reaction Co(iPr-amd)2* → Co(CH3CH(CH3)NC(CH2)NCH(CH3)CH3)(iPr-amd)* + H* on Si-terminated CoSi2(111) precovered with 6.1 Co per nm², 1.49 nm² cell, iPr-amd: N,N'-diisopropylacetamidinate
functional: harmonic transition-state theory on RPBE//rev-vdW-DF2
remark: the program warned about an electronic state; may be too fast, as any rise to the separated fragments isn't counted; may be bound too weakly, as this method favours another spin
log10 γ at 300 °C, γ = reaction probability per gas-surface collision: -21.8

interstitial F at the metastable form of the coincidence interface of C54 TiSi2(001) with N-terminated TiN(111), most stable site, one solute atom per 1.38 nm², matched at 7:19 surface cells, rotated by 4.2°, TiN strained by -3.1% and -3.6%, with a the shortest axis and c the longest
functional: DFT-r2SCAN
remark: an idealized interface, with no sites tried inside the TiN; the clean interface may be only metastable
shortest F-Si distance from the solute: 1.70 Å
shortest F-Ti distance from the solute: 2.22 Å
net atomic charge of the F solute (Bader): -0.92 e
F solute Voronoi volume: 13.2 Å^3

homogeneous gas reaction Ta(CH₃)₃Cl₂ + GeH₃ → Ta(CH₃)₃Cl + GeH₃Cl (abstraction route)
functional: ωB97X-D3(BJ)
remark: a structure keeps a stray imaginary mode
entropy of activation at 298 K and 1 bar (doublet pathway, from separated reactants): -159.1 J/(mol K)
ZPVE term in the enthalpy barrier for the doublet channel with respect to infinitely separated reactants: 8.6 kJ mol⁻¹

Cl diffusion along the coincidence interface of Ir(111) with Ti-terminated TiN(111), matched at 16:13 surface cells, rotated by 13.9°, TiN strained by 0.8% and 0.8%
functional: RPBE
remark: the same calculation in r2SCAN missed its lab check; an idealized interface
total activation energy for diffusion along [1̄01]: 3.56 eV
total activation energy for diffusion along [12̄1]: 3.56 eV
activation energy in the easiest direction minus the bulk value: 0.58 eV
activation enthalpy of s·δ·Dgb relative to volume diffusion, lowest-energy direction: -1.50 eV

tantalum nitride (No. 187), (101̄0) cleavage through a layer of substitutional Pt on Ta sites, WC-type structure, 2.95 Pt per nm² or 1 per 4 primitive cells of the plane, neutral cell, cut between atomic planes 1.70 Å apart, with N outermost on one side and Ta on the other
functional: DFT-r2SCAN
remark: r2SCAN probably overstates the clean faces' magnetism
unrelaxed W_sep at large separation: 4.624 J m-2

ordered Ga₀.₇₅Al₀.₂₅P (No. 215), vanadium-on-gallium substitution, an ordered alloy
functional: DFT-r2SCAN
N_unpaired (q = +1): 1
N_unpaired (q = 0): 2
N_unpaired (q = -1): 3
V site-projected magnetic moment inside the PAW augmentation sphere, defect charge +1: 1.13 μB
V site-projected magnetic moment inside the PAW augmentation sphere, defect charge 0: 1.85 μB
V site-projected magnetic moment inside the PAW augmentation sphere, defect charge -1: 2.29 μB

Cl-doped InAs (F-43m, 6.25% of As sites substituted, 1.1×10²¹ cm⁻³), periodic array of neutral dopants, at the undoped r2SCAN+rVV10 lattice, site symmetry mm2, no spin-orbit coupling
functional: LAK on r²SCAN geometries
remark: not checked against measurements; the host is distorted throughout the cell
shift caused by doping in the lowest of the levels split from the top of the valence band: -0.200 eV
spectral weight carried by the lowest component of the split valence band maximum: 51 %
dopant-induced energy shift of the second-lowest-lying state split from the valence-band edge: 0.053 eV
SW of the 2nd-lowest VBM sublevel: 27 %

initially pristine MgO (100), with 0.7 O per nm² replaced by S, 1.41 nm² cell
functional: r²SCAN+rVV10
N_broken (back bonds, per cell): 0

hafnium silicate (No. 141), titanium-on-hafnium substitution neighboring a fluorine-on-oxygen substitution (Ti_Hf–F_O), charge -1, spin 1, about Cs symmetry, nucleus: Si with 4 O at 1.60 to 1.63 Å, 3.51 Å from the atom with the most spin
functional: PBEsol on HSE06 geometries
remark: the isotropic part lacks core polarization
A_iso(²⁹Si): -4.24 MHz
anisotropic ²⁹Si hyperfine constant b (A∥ = a + 2b): -0.26 MHz

Sn cluster with 6 atoms on Rh(111), lowest flat-lying form
functional: DFT-PBEsol
shortest Sn-Sn distance in the cluster: 3.07 Å
d_min to surface Rh: 2.56 Å
cluster charge by Bader (QTAIM) partitioning: 2.50 e
Hirshfeld-partitioned net spin moment on the supported cluster: 0.0 μB
adhesion energy relative to the free cluster frozen in its supported geometry (positive = bound): 18.54 eV

lutetium monosilicide (No. 63), missing lutetium atom neighboring the nitrogen interstitial (v_Lu–Nᵢ), in a hole beside the vacant site
functional: RPBE + defect scattering theory
remark: not checked against measurements; probably only metastable against splitting into two defects
orientationally averaged specific residual resistivity (dilute limit): 64.2 μΩ cm per at.%

wurtzite AlN (P63mc), Be on Al's site next to Ti on Al's site, charge +1, spin 1/2, about Cs symmetry, nucleus: Be with 3 N at 1.70 to 1.78 Å, part of the defect, 2.56 Å from the atom with the most spin
functional: PBEsol on HSE06 geometries
isotropic hyperfine coupling constant for ⁹Be: -0.26 MHz
axial component b of the beryllium-9 hyperfine tensor (A∥ = A_iso + 2b): -0.47 MHz
e²qQ/h (⁹Be): 1.80 MHz
Voronoi atomic spin population ρ: 0.011 electrons

one additional Ag atom in an amorphous SiO₂ network carrying one OH group per six Si atoms, charge 0, mean over cells' lowest sites
functional: DFT-r2SCAN
remark: not checked against measurements; the glass is a bond-switching model; the glass settled further in some cells
solution energy relative to bulk Ag: 2.58 eV
solution energy relative to an isolated Ag atom: -0.29 eV

O vacancy with added H near the SiO₂/Si(001) interface, 0.3 Å into the Si from interface 1
functional: HISS
remark: one site in one model; not checked against measurements
energy released on binding a free H atom, with the defect in charge state +1 both before and after: 4.85 eV
energy gained on binding a free hydrogen atom when the Fermi level lies at the valence band maximum of silicon: 2.10 eV
binding energy Eb with respect to a free H atom (EF at Si mid-gap, Eb > 0 if bound): 1.40 eV
H binding energy with respect to the isolated atom, Fermi energy at the conduction-band edge of Si (positive if binding is favourable): 1.28 eV

MoO₂Cl₂ on mono-Br-terminated Si(100)-(2×1), both dimer atoms carrying one Br each, coverage 0.85 per nm², intact
functional: rev-vdW-DF2//r²SCAN+rVV10
remark: not checked against measurements; at best metastable, as a reacted form is lower in r2SCAN+rVV10
electronic adsorption energy ΔE_ads, exothermic negative: -0.28 eV

MnCl₂(101̄4), reaction Mn* + 2 Cl* + 2 CF3COOH(g) → Mn vacancy + Mn(CF3COO)2(g) + 2 HCl(g) at a top Mn atom (originally bonded to 5 Cl), 1.58 nm² cell
functional: HSE06-D3(BJ)//r²SCAN+rVV10
remark: r2SCAN+rVV10 missed its lab check on which materials etch
overall reaction energy, normalised to the number of atoms removed: 3.40 eV

additional O atom in a-Ni₆₀Nb₄₀, in one cell, at the most stable site, with nearby atoms Ni 2.03, Nb 2.07, Nb 2.14, Nb 2.15, Nb 2.15 Å away, without zero-point energy
functional: PBEsol on rescaled r²SCAN geometries
remark: not checked against measurements; a learned potential made the glass
solution energy per atom at the most stable site relative to triplet O₂ gas: -3.29 eV

bilayer of GaSe-type GaInSe2 (Se-In-Ga-Se from the bottom) on GaSe-type GaInSe2 (Se-Ga-In-Se from the bottom) midway between AbbA BccB and AbbA CaaC stacking, sites lettered from the bottom, anions in capitals
functional: HSE06-D3(BJ) on r²SCAN+rVV10 geometries
remark: not checked against measurements; sensitive to the layer spacing, which this method didn't relax
ΔE vs. AbbA BccB stacking: 22.54 meV per unit cell

tungsten (No. 229), Ta randomly substituted for W, 25.0 per 100 lattice sites
functional: DFT-PBEsol
root-mean-square displacement of atoms from their ideal lattice positions: 0.03 Å
largest principal strain against the perfect crystal at equal volume, in any cell, uncertain by up to 2 points: 0.2 %

amorphous multicomponent oxide with In, Ga and Zn cations in a mole ratio of 1:1:4, O atom (bonded to 1 In, 2 Ga and 1 Zn; 3.87 Å from the defect) at interstitial H (charge -1; as a hydroxyl; nearest metals Zn at 2.4 Å, Ga at 2.6 Å, Zn at 2.6 Å, Ga at 2.7 Å and Zn at 2.8 Å)
functional: DFT-r2SCAN
remark: not checked against measurements; a learned potential made the glass; the structure isn't a minimum in HSE06; it may ionize in a larger cell; metals trap two of the electrons, and in HSE06 such forms are almost never as stable as charge +1; includes a lasting rearrangement of the glass; without the cell's charged background, about 0.2 eV higher per unit of positive charge; with the core hole its sign may differ
initial-state contribution to the O 1s binding energy shift from the average over O atoms in the defect-free film: 0.18 eV
defect-induced initial-state shift in the O 1s binding energy of the same atom: -0.42 eV

F occupying the oxygen site in a-InGaZnO₄, at an O site originally bonded to Ga at 1.84 Å, Ga at 1.88 Å, Zn at 2.03 Å, Fermi level at the conduction band minimum, against ½F2 and ½O2
functional: HSE06 (relaxed in HSE06)
remark: a learned potential made the glass; not checked against measurements; one site in one model; includes a lasting rearrangement of the glass
defect formation energy E^f[X^q] for q = +1: -0.71 eV

4H-silicon carbide, palladium-on-silicon substitution (Pd_Si), 4H polytype, charge 0, spin 1, on the hexagonal site of Si, about Cs symmetry, nucleus: C with 3 Si at 1.84 to 1.85 Å and 1 Pd at 2.10 Å, 2.1 Å from the atom with the most spin
functional: DD-PBE0 on HSE06 geometries
remark: the ground state is unsure
isotropic ¹³C hyperfine coupling constant: 26.5 MHz
¹³C anisotropic hyperfine parameter b (A∥ = a + 2b): 13.6 MHz
Voronoi atomic spin population ρ: 0.314 electrons

amorphous multicomponent oxide with In, Ga and Zn cations in a mole ratio of 1:4:1, O atom (bonded to 2 Ga and 1 Zn; 3.99 Å from the defect) at interstitial H (charge -1; as a hydroxyl; nearest metals Ga at 2.3 Å, Ga at 2.5 Å, Ga at 2.5 Å, Ga at 2.6 Å and Ga at 2.7 Å)
functional: LAK on r²SCAN geometries
remark: such values missed their lab check; a learned potential made the glass; it may ionize in a larger cell; metals trap two of the electrons, and in HSE06 such forms are almost never as stable as charge +1
¹⁷O QCC (C_Q): 4.42 MHz

monoclinic HfO2 (P21/c), Zr on Hf's site next to interstitial H, charge 0, spin 1/2, about C1 symmetry, nucleus: O with 3 Hf at 2.13 to 2.21 Å and 1 Zr at 2.21 Å, 2.21 Å from the atom with the most spin
functional: r²SCAN on HSE06 geometries
remark: this charge is never the stable one; in a test radical the isotropic part was over 25% off the all-electron value
isotropic ¹⁷O hyperfine constant A_iso: -3.68 MHz
¹⁷O anisotropic hfi parameter (A∥ − a)/2: -2.96 MHz